Task: estimate the PBEsol result for Th3Si2 (space group P4/mbm) (+2% biaxial strain in the (100) plane, other dimensions held).
Answer: theoretical band gap 0.0 eV

Q: What does LDA give for Ge2O8SiW (space group Immm) (+1.2% equibiaxial strain in (001))?
A: The theoretical band gap is 0.0 eV.